Task: estimate the r²SCAN result for Co2NiAg (#139).
Answer: formation enthalpy 0.32 eV atom⁻¹

Q: What does r²SCAN give for MoTaNbAlC3 (#6)?
A: The formation enthalpy is -0.29 eV atom⁻¹.